Computed values

half-Heusler lithium zinc antimonide; r2SCAN meta-GGA; ΔHf: -0.4 eV per atom